Simulation summary

Within rev-vdW-DF2, monolayer GaS on a polar monolayer of CuInP2S6 (√3×√3 on 1×1 cells, rotated by 30°, the polar layer strained to fit, the polar layer's dipole towards GaS, which lies on its side with the Cu) (remark: not checked against measurements; this method probably binds layers somewhat too strongly) is found to have an interlayer cohesive energy of 17.24 meV/Å^2. Within rev-vdW-DF2, monolayer InSe on a polar monolayer of α-In2Se3-type Ga2Te3 (1×1 on 1×1 cells, the polar layer strained to fit, the polar layer's dipole away from InSe, which lies on its sixfold side) (remark: not checked against measurements; rough, as the gap is nearly or fully closed; sensitive to the choice of valence shells) is found to have an interlayer cohesive energy of 17.52 meV/Å^2 and an interlayer distance between facing atomic planes of 3.110 angstrom. Within r2SCAN+rVV10, monolayer ZrSe2 on a polar monolayer of CuBiP2Se6 (√3×√3 on 1×1 cells, rotated by 30°, the polar layer strained to fit, the polar layer's dipole towards ZrSe2, which lies on its side with the Cu) (remark: not checked against measurements) is found to have an interlayer cohesive energy of 17.33 meV/Å^2, an interlayer distance between facing atomic planes of 3.160 angstrom, an electric potential of the vacuum above relative to the vacuum below of 0.178 V and an areal density of electrons transferred from the polar layer to ZrSe<sub>2</sub> of 2.66 ×10¹² cm⁻². Within rev-vdW-DF2, the ZrSSe-on-HfSe<sub>2</sub> bilayer, with the ZrSSe layer ordered S-Zr-Se upward, going from AbC AcB to AbC BaC stacking by sliding (registry given bottom first, anions in caps, strained to a shared lattice constant a) (remark: not checked against measurements; sensitive to the choice of valence shells) is found to have a layer–layer binding energy per unit area, AbC BaC stacked of 18.25 meV/Å^2, an energy barrier for layer sliding, leaving AbC BaC stacking of 14.20 meV per unit cell, an area-normalized sliding barrier from AbC BaC stacking of 1.182 meV/Å^2, an energy barrier for layer sliding, leaving AbC AcB stacking of 10.40 meV per unit cell and a maximum interlayer shear stress for sliding out of AbC BaC stacking of 261 MPa. Within DFT (LDA), a PtSSe (Se-Pt-S from the bottom) on HfS<sub>2</sub> bilayer sliding from AbC AbC to AbC BcA stacking (registry given bottom first, anions in caps, strained to a shared lattice constant a) (remark: not checked against measurements; the LDA lacks long-range dispersion) is found to have an interlayer binding energy (AbC AbC stacking) of 13.16 meV/Å^2. 4-layer WSe<sub>2</sub> with AbA CaC AbA BcB stacking (stacking order: bottom → top, anions: uppercase) was studied in rev-vdW-DF2 (remark: not checked against measurements; sensitive to the choice of valence shells), where its binding energy per pair of adjacent layers equals 22.44 meV/Å^2. Within optB86b-vdW, a bilayer of ZrSSe (S-Zr-Se from the bottom) on ZrSSe (Se-Zr-S from the bottom) sliding from AcB CbA to AcB AcB stacking (stacking order: bottom → top, anions: uppercase) (remark: not checked against measurements; sensitive to the choice of valence shells) is found to have an interlayer binding energy (in AcB AcB stacking) of 21.78 meV/Å², a sliding barrier (out of AcB AcB stacking) of 29.60 meV per unit cell, a sliding barrier per area (out of AcB AcB stacking) of 2.486 meV/Å², a sliding barrier (out of AcB CbA stacking) of 2.68 meV per unit cell and a peak interlayer shear stress (out of AcB AcB stacking) of 445 MPa. Within optB86b-vdW, a GaSe-type In<sub>2</sub>SSe homobilayer with Se-terminated inner faces, S-terminated outer faces and In pairs mid-layer, sliding from the AbbA BccB to the AbbA CaaC stacking (stacking order: bottom → top, anions: uppercase) (remark: not checked against measurements; sensitive to the choice of valence shells) is found to have an interlayer cohesive energy of 19.04 meV/Å^2, a sliding energy barrier of 17.78 meV per unit cell, an interlayer sliding barrier per unit area of 1.319 meV/Å^2 and a maximum interlayer shear stress of 290 MPa. an antiparallel bilayer of GaSe-type AlS on GaS sliding from AbbA BaaB to AbbA CbbC stacking (registry given bottom first, anions in caps, strained to a shared lattice constant a) was studied in DFT (LDA) (remark: not checked against measurements; the LDA lacks long-range dispersion), where its interlayer binding energy (in AbbA BaaB stacking) equals 8.27 meV/Å².